DFT results

Calculations on trigonal InBNSb (P3m1, #156) with r²SCAN+rVV10 yield a ρ of 6.198 g/cm3, a nearest-neighbor distance averaged over all atoms of 2.051 angstrom, a unit-cell parameter a of 3.409 angstrom, a lattice parameter c of 20.88 angstrom and an average distance from the In site to its first coordination shell of 2.953 angstrom.